monoclinic InGaTe₃ (No. 5), (100) facet, thickness t = 19.1 Å; r2SCAN (remark: doubtful: the cell's symmetry or starting geometry may have kept it from a lower structure); surface energy 0.50 J m-2
Ba3LaAg4 (P4/mmm), (110) surface, 5.6 Å film; HSE06 (remark: doubtful: it includes the strain energy of another functional's geometry); surface energy 0.43 J m-2
rhombohedral chromium aluminum carbide (No. 166), (112̄0) facet, thickness t = 8.4 Å; LDA (remark: doubtful: it includes the strain energy of another functional's geometry); surface energy 3.21 J m-2
cassiterite (tin dioxide), (101) facet, thickness t = 13.3 Å; vdW-DF-cx (remark: doubtful: it includes the strain energy of another functional's geometry); surface energy 1.79 J m-2
Mg2Rh (I4/mmm), (110) surface, 6.7 Å film; r²SCAN+rVV10 (remark: doubtful: it includes the strain energy of another functional's geometry); surface energy 1.60 J m-2
hexagonal SrIn₅ (No. 191), (101̄0) facet, thickness t = 9.0 Å; TM (remark: doubtful: it includes the strain energy of another functional's geometry); surface energy 0.75 J m-2
orthorhombic CaMgIn (No. 62), (001) facet, thickness t = 17.5 Å; HSE06 (remark: doubtful: it includes the strain energy of another functional's geometry); surface energy 0.82 J m-2
tetragonal LaRuCoB₂ (No. 119), (100) facet, thickness t = 7.5 Å; r2SCAN; surface energy 2.19 J m-2
orthorhombic FeIrB (No. 43), (100) facet, thickness t = 8.4 Å; HSE06 (remark: doubtful: it includes the strain energy of another functional's geometry); surface energy 2.15 J m-2
monoclinic Ti₄C₂O (No. 12), (001) facet, thickness t = 4.6 Å; PBEsol; surface energy 2.32 J m-2
rhombohedral ordered In₀.₈Al₀.₂As₀.₆Sb₀.₄ (No. 160), (112̄0) facet, thickness t = 4.4 Å; PET-OMat-S (machine-learned potential); surface energy 0.32 J m-2
Cr2Rh3Zn (P4/mmm), (101) surface, 11.3 Å film; optB86b-vdW (remark: doubtful: it includes the strain energy of another functional's geometry); surface energy 2.26 J m-2